Computed values

rev-vdW-DF2//r²SCAN+rVV10 gives NH2 adsorbed on bare amorphous HfO2 (coverage 0.84 per nm², intact) (remark: not checked against measurements; one small patch, and a learned potential made the glass) an adsorption energy E_ads (negative = exothermic) of -1.78 eV.
PBEsol + non-self-consistent spin-orbit coupling on rescaled r²SCAN geometries predicts that a freestanding (100) thin film (t = 0.67 nm) of niobium phosphide NbP (space group I4_1md, tetragonal) (4 layers of atoms, upper face decorated with ordered fluorine adatoms (2.6 nm⁻²), J ∥ [001], T = 300 K) (remark: not checked against measurements) has a ballistic conductance normalised to width of 2.21 G₀/nm, an area-normalized ballistic conductance of 0.258 ×10¹⁵ S/m², an area-normalized ballistic conductance relative to bulk of 10.4, a σ/σ_bulk in the constant relaxation time approximation with τ = τ_bulk of 9.18 and a ballistic conductance relative to the clean film along the same crystal direction of 0.964.
LAK ΔSCF on r²SCAN geometries gives a Ga atom (with a share of the trapped electrons; neighbours O at 1.84, 1.92 and 1.99 Å; nearest metal In at 2.58 Å; 4.33 Å from the defect) at interstitial H (charge -1; as a hydroxyl; nearest metals Ga at 2.4 Å, In at 2.7 Å, Ga at 2.8 Å, Ga at 3.1 Å and Ga at 3.2 Å) in amorphous In-Ga oxide (In:Ga = 1:2) (remark: not checked against measurements; a learned potential made the glass; metals trap two of the electrons, and in HSE06 such forms are almost never as stable as charge +1; includes a lasting rearrangement of the glass; without the cell's charged background, about 0.2 eV higher per unit of positive charge) a Ga 2p core-level binding energy shift relative to the Ga average in the defect-free film of -0.87 eV.
PBE0-D3(BJ)/SMD//B3LYP-D4 gives the aqueous cleavage of the As-O bond of As(OH)2-OAs(OH)2 (a cluster model of the native oxide of a III-V compound of As) by OH⁻ (3 additional explicit H₂O, etchant at 1 mol L⁻¹, associative reaction path) (remark: this method missed its lab check; no saddle was found, so a constrained structure stands in for it; in ωB97M-V/SMD it lies below a neighboring minimum, so is no barrier from that side) a Gibbs energy of the As–O cleavage transition state (TS2) at 25 °C measured from the reactants at infinite separation of 29.8 kJ mol⁻¹.
r²SCAN on r²SCAN+rVV10 geometries gives a surface O atom (bonded to H and Al, and to Hf of the adsorbate; level with the adsorbate-free surface's top heavy atom) beside intact adsorbed Hf(OtBu)4 on amorphous Al2O3 with 7.2 OH groups/nm² (adsorption density 0.45 nm⁻²) (remark: one small patch, and a learned potential made the glass; the surface is metastable, as it has a lower form; partly dissociated, with a bond stretched by over 18%; a bond of the surface opens) a Bader atomic charge q(O) in the electronic ground state of -1.43 e and a Q_Bader of O (final state, incl. core-hole charge) of -0.88 e.
r²SCAN predicts that a vacancy–lanthanum defect pair (Va_Ti–La_Sr) in antiferrodistortive TiSrO3 (charge -3, atom: O with 1 Ti at 1.80 Å, 1 La at 2.51 Å and 3 Sr at 2.52 to 2.84 Å, 2.1 Å from the defect) has a ground-state q_Bader(O) of -1.22 e and a defect-induced change in the Bader charge on oxygen of 0.09 e.
PBEsol predicts that the band of the bend of SH bonded to three Mo (the higher in wavenumber of 2 such; one mode per cell) at the reacting site after the step H2S → SH* + H* (H2S dissociates at a bond to H) on Mo(110)-(2×1)-O surface, 0.5 ML O in threefold hollows (cell covering 1.1 square nanometres) (remark: not checked against measurements; the product may have lower forms) has an IR intensity per cell with the field normal to the surface of 7.3 km/mol.
r²SCAN predicts that an O atom (bonded to 1 In and 3 Ga; 3.67 Å from the defect) at an O vacancy with one H 3.0 Å away (charge -1; as H on metal; the missing O was bonded to 2 Ga and 1 Zn; the metals nearest to the vacant site are Zn at 1.8 Å, In at 2.0 Å, In at 2.5 Å, Ga at 3.3 Å and Ga at 3.5 Å) in amorphous mixed oxide of indium, gallium and zinc in the atomic proportions 2:3:1 (remark: not checked against measurements; a learned potential made the glass; metals trap two of the electrons, and in HSE06 such forms are almost never as stable as charge +1; includes a lasting rearrangement of the glass; without the cell's charged background, about 0.2 eV higher per unit of positive charge; with the core hole its sign may differ) has an O 1s binding energy shift without final-state effects, relative to the O average in the defect-free film of 0.65 eV and an initial-state contribution to the O 1s binding energy shift, referenced to the same atom with no defect present of 0.20 eV.
harmonic transition-state theory on optB88-vdW//rev-vdW-DF2 predicts that the step in which surface-bound Al(CH3CH(CH2)CH3)2 and RuF5 react to leave Al(CH3CH(CH2)CH3)2F and RuF4 bound to the (110) face of RuAl terminated by aluminum and ruthenium (remark: the same calculation in rev-vdW-DF2 missed its lab check on barriers) has a log10(k_rev/s⁻¹) at 300 °C, per site at unit coverages of -2.7.
PBE0-D3(BJ)//ωB97X-D3(BJ) predicts that the gas-phase ion-pair formation e⁻ + NMe3 → NMe2⁺ (rearranged) + CH3⁻ + e⁻ (parent molecule: trimethylamine) (remark: not checked against measurements) has a reaction threshold energy from thermochemistry at 0 K of 9.12 eV.
optB88-vdW on rev-vdW-DF2 geometries predicts that an ordered monolayer of the alkyne C14H26 (R-C≡CH → RCC* + ½ H2, R = dodecyl) on bare Ag(111) surface (molecular coverage 5.56 nm⁻², 2 per periodic cell) (remark: not checked against measurements; noisy by about 0.05 eV) has a work function Φ of the uncoated substrate of 4.79 eV.
rev-vdW-DF2 gives the reaction 5/2 Al(C2H5)3(g) + 1/2 [RuF5]2(g) → Ru(s) + 5/2 Al(C2H5)2F(g) + 5/2 C2H4(g) + 5/2 HF(g) (remark: this method missed its lab check, putting depositions too far uphill) a reaction energy without zero-point or thermal corrections of -4.82 eV, a ΔG_rxn (200 °C, each gas at 1 bar) of -8.16 eV, a ΔG_rxn (300 °C, each gas at 1 bar) of -8.82 eV and a ΔG_rxn (400 °C, each gas at 1 bar) of -9.46 eV.
r²SCAN ΔSCF on r²SCAN+rVV10 geometries gives an O atom (in C2H3O2; bonded to C, and to 2 La of the surface; accepting an H bond from O) of the adsorbed product of the step OH* + AcOH → OAc* + H2O on hydroxyl-covered hexagonal La2O3(0001) bearing 10.0 OH groups per square nanometer (adsorption density 0.83 nm⁻²) (remark: its lab check passed, but had no case like this; one of several forms of this termination; the surface is metastable, as it has a lower form; the substrate's O line converged slowly; the product may have lower forms) an initial-state component of the O 1s binding energy shift with respect to the substrate line of 2.16 eV.
PBEsol gives single-layer SnS-type PbGeS2 with upper Ge/S and lower Pb/S atoms (polar shift along the rectangular-cell diagonal, fully relaxed) (remark: not checked against measurements) a total-energy difference E − E(polar) of 17.79 meV per 4-atom cell.
optB88-vdW on rev-vdW-DF2 geometries predicts that an ordered monolayer of the carboxylic acid C9H18O2 (R-COOH → RCOO* + ½ H2, R = octyl) on bare Nb(110) surface (molecular coverage 5.21 nm⁻², 2 per periodic cell) (remark: not checked against measurements; noisy by about 0.05 eV) has a work function Φ of the uncoated substrate of 4.70 eV.
DD-PBE0 gives a single H substituting for one O in amorphous In–Sc oxide of composition In:Sc = 5:1 (n-type limit (EF at the CBM), references ½O2 and ½H2) (remark: a learned potential made the glass; not checked against measurements; some of its traps are shallow in r2SCAN, and may ionise in a larger cell; at some sites another trap is over 1 eV lower) a standard deviation of the site-dependent formation energy for the charge state q = -1 of 0.56 eV.
PBE0-D3(BJ)/SMD//B3LYP-D4 gives HCl-induced Mo–N bond rupture in the oxidized molybdenum nitride surface model MoO2(OH)-NHMoO2OH under aqueous conditions (reactants plus 3 explicit H2O, preformed etchant complex conc. 1 M, incoming group attaches to the metal first) (remark: this method missed its lab check; the change with temperature is unreliable; the metal has fewer neighbors than in many solids, so may react far more easily than its film; the metal may hold too few waters; ωB97M-V's barriers on metals are below measured ones; forms with a further bridge, which can be much lower, were left out) a log10 of the per-bond transition state theory rate in s⁻¹ at 80 °C with 1 M preformed etchant complex of 10.2.
r²SCAN+rVV10 gives the etch step (*Ge)(*GeH)2Ge• + CF4(g) → (*Ge)(*GeH)2GeF + CF3(g) (the dangling bond taking F from CF4) on (110) surface of germanium with every outermost atom terminated by a single hydrogen atom (computational cell spanning 1.36 nm² in the surface plane) (remark: this method missed its lab check on barriers; semilocal DFT tends to lower or remove radicals' barriers) an intrinsic activation barrier (referenced to the adsorbed reactants) of 1.45 eV, a saddle-point energy relative to the separated-reactant asymptote of 1.32 eV, a reverse barrier from the adsorbed products of 0.89 eV and an overall Ea (max. rise from any state to a later one, incl. desorption) of 1.45 eV.
ωB97M-V/C-PCM//B3LYP-D4 predicts that the aqueous oxidation of the Ge-Ge bond of GeH(GeH3)2-GeH3 (a cluster model of germanium) by H2O2 with F⁻ (3 further explicit waters, etchant at 1 mol/L, its parts already together, one-step oxidation) (remark: this method missed its lab check; ωB97M-V's barriers for Ge and SiGe are far above those from measured etch rates) has a Gibbs free energy barrier at 25 °C (largest rise from the reactants or any preceding minimum) of 158.8 kJ mol⁻¹ and a log10 of the per-bond transition state theory rate in s⁻¹ at 25 °C with 1 M preformed etchant complex of -15.0.
ωB97X-D3(BJ) gives the pre-reaction complex of the gas-phase ligand exchange InHF2 + AlH3 → InH2F + AlH2F (total electron spin 0) an In–F distance (bond broken in the reaction) of 1.93 Å, a Mayer bond order of the reaction's scissile In–F bond of 0.86, an Al–H distance (bond broken in the reaction) of 1.77 Å, a Mayer bond order of the reaction's scissile Al–H bond of 0.51, an In–H separation for the bond created by the reaction of 1.89 Å and a Mayer bond order of the In–H bond formed in the reaction of 0.42.
LAK on r²SCAN geometries gives an O atom (bonded to 2 In and 2 Zn; 3.00 Å from the defect) at an O vacancy holding one H (charge +1; as H on metal; the missing O was bonded to 1 In and 3 Zn; nearest metals Zn at 2.0 Å, Zn at 2.1 Å, In at 2.4 Å, Zn at 2.8 Å and Zn at 3.4 Å) in amorphous oxide of In and Zn in the atomic ratio 1:3 (remark: such values missed their lab check; a learned potential made the glass) a C_Q(¹⁷O) of 1.32 MHz.
r²SCAN-D4/SMD//B3LYP-D4 gives Ge–Ge bond scission in Ge(GeH3)3-GeH3 (Ge cluster model) by aqueous HF2⁻ in the presence of NH4⁺ (with 3 extra waters treated explicitly, 1 mol L⁻¹ preassembled etchant, direct pathway involving no adduct) (remark: this method missed its lab check) a Gibbs free energy of association of the separated reactants into the reactant complex at 25 °C of 27.5 kJ mol⁻¹, a G_rel(TS) referenced to separated reactants, Ge-F bond making, Ge-Ge bond breaking plus H transfer, 25 °C of 168.4 kJ mol⁻¹ and a G_rel of the product complex (25 °C, reference: infinitely separated reactants) of 64.3 kJ mol⁻¹.
RPBE//rev-vdW-DF2 predicts that SiH3SiHSiH3 adsorbed on Ru/Si-terminated CsCl-type RuSi(110) precovered with 2.1 tmm per nm² (0.97 nm² cell, tmm: trimethylenemethane) (remark: the same calculation in rev-vdW-DF2 missed its lab check on clean surfaces; the surface itself rearranges; a bond is so stretched that an adsorbate may be little more than its pieces; the layer rearranges into a higher form than its reference, and a lower one may exist) has a formation energy ΔEf with respect to gaseous SiH4 and H2 of -0.83 eV.
r²SCAN+rVV10 gives wurtzite ZnO with Ga on 4.17% of the cation sites and compensating vacancies on 2.08% of the cation sites (stress-free, one quasi-random Zn45Ga2O48 cell) an average internal cell parameter u, in units of c of 0.3815.